Simulation summary

- hexagonal Ti5Si3 (pentatitanium trisilicide) in P6_3/mcm, no. 193, Na-for-Ti substitution (NaTi), most stable of the symmetry-inequivalent sites: PBEsol on r2SCAN geometries (remark: not checked against measurements) Na impurity formation energy, referenced to bulk Na and bulk Ti 3.01 eV
- an extra Ru atom in hydrogenated amorphous silicon carbonitride (SiCN:H) with 21% H, charge -1, Fermi level at mid-gap, mean over cells' lowest sites: PBEsol on r2SCAN geometries (remark: not checked against measurements; the glass is a bond-switching model; the guest binds to a flaw of the glass in some cells; the glass settled further in some cells; this method may prefer other sites) formation energy with μ_Ru = E(bulk Ru) 1.00 eV, solution energy referenced to the isolated Ru atom -6.76 eV
- trigonal W2C (tungsten semicarbide) in P-31m, no. 162, Ru-for-W substitution (RuW): optB86b-vdW on r2SCAN geometries (remark: not checked against measurements) Ru impurity formation energy, referenced to bulk Ru and bulk W 0.65 eV
- extra Bi atom in organosilicate low-k glass (SiCOH) with one methyl group bonded to each Si, charge q = +2, E_F − E_VBM = E_g/2, mean of the per-cell minimum-energy sites: DD-PBE0 on r2SCAN geometries (remark: not checked against measurements; the glass is a bond-switching model) solution energy referenced to the isolated Bi atom 2.85 eV
- interstitial Ru in amorphous La2O3, charge q = +4, E_F − E_VBM = E_g/2, mean of the per-cell minimum-energy sites: r2SCAN+rVV10 on r2SCAN geometries (remark: not checked against measurements; a learned potential made the glass; the glass settled further in some cells) formation energy with μ_Ru = E(bulk Ru) 1.99 eV, solution energy referenced to the isolated Ru atom -4.68 eV
- cubic TiN (titanium mononitride) in Fm-3m, no. 225, V_Ti–B complex, B with 3 N neighbors, incl. vacancy formation, μ_B from α-B, μ_Ti from elemental Ti: r2SCAN (remark: not checked against measurements) solution energy without ZPE correction 4.47 eV
- interstitial Ru in amorphous Ta3N5, charge q = +4, E_F − E_VBM = E_g/2, mean of the per-cell minimum-energy sites: PBEsol on r2SCAN geometries (remark: not checked against measurements; a learned potential made the glass; the glass settled further in some cells) formation energy with μ_Ru = E(bulk Ru) 0.14 eV, solution energy referenced to the isolated Ru atom -7.62 eV
- interstitial Ir in amorphous Si3N4, charge q = +3, E_F − E_VBM = E_g/2, mean of the per-cell minimum-energy sites: PBEsol on r2SCAN geometries (remark: not checked against measurements; a learned potential made the glass; charge or spin leaves the guest in some cells; an electronic state is unsure; the guest binds to a flaw of the glass in some cells) formation energy with μ_Ir = E(bulk Ir) 5.52 eV, solution energy referenced to the isolated Ir atom -2.85 eV
- amorphous Si-O-C network in which 9% of the atoms are C and none are H (model stoichiometry Si42C10O64), one CO molecule, energetically preferred site in one glass model, centered 3.41 Å from the nearest atom of the unperturbed network, closest approach O–O at 3.17 Å: PBE0-D3(BJ) on r2SCAN+rVV10 geometries (remark: not checked against measurements; the glass is a bond-switching model; for the intact gas, which may also react with the glass) insertion energy (from the gas phase, negative when bound) -0.37 eV
- amorphous SiOₓ with x = 1.75 (modelled as Si40O70), one H2O molecule, at one cell's lowest site, centred 2.5 Å from the nearest atom of the undisturbed glass, closest contact H to O 1.88 Å: rev-vdW-DF2 on r2SCAN+rVV10 geometries (remark: not checked against measurements; the glass is a bond-switching model) insertion energy (from the gas phase, negative when bound) -0.49 eV
- interstitial Mo in amorphous Al2O3, charge q = +3, E_F − E_VBM = E_g/2, mean of the per-cell minimum-energy sites: PBEsol on r2SCAN geometries (remark: not checked against measurements; a learned potential made the glass; the glass settled further in some cells; this method may prefer other sites) formation energy with μ_Mo = E(bulk Mo) 2.60 eV, solution energy referenced to the isolated Mo atom -4.52 eV
- tetragonal TiAl3 (titanium trialuminide) in I4/mmm, no. 139, Ge-for-Al substitution (GeAl), most stable of the symmetry-inequivalent sites: PBEsol on r2SCAN geometries (remark: not checked against measurements) Ge impurity formation energy, referenced to bulk Ge and bulk Al -0.28 eV
- hexagonal AlTi2N in P6_3/mmc, no. 194, Ru-for-Al substitution (RuAl): optB86b-vdW on r2SCAN geometries (remark: not checked against measurements) Ru impurity formation energy, referenced to bulk Ru and bulk Al 0.64 eV
- interstitial Ca in amorphous Si4O5N2, charge q = +1, E_F − E_VBM = E_g/2, mean of the per-cell minimum-energy sites: r2SCAN (remark: not checked against measurements; a learned potential made the glass) formation energy with μ_Ca = E(bulk Ca) -1.77 eV, solution energy referenced to the isolated Ca atom -3.88 eV
- W in Im-3m, Cu on W's site: r2SCAN (remark: not checked against measurements) heat of solution of Cu from bulk copper 1.52 eV
- a-GeS2, one He atom, deepest energy well in a single cell, centered 3.74 Å from the closest atom of the undisturbed matrix, with a closest contact of 3.74 Å between He and S: rev-vdW-DF2 on r2SCAN+rVV10 geometries (remark: not checked against measurements; a learned potential made the glass) insertion energy (from the gas phase, negative when bound) -0.05 eV